Computed values

Task: estimate the LDA result for the (11-20) surface of In2GaAl2As5 (R3m) (8.4 Å film).
Answer: electron affinity 4.08 eV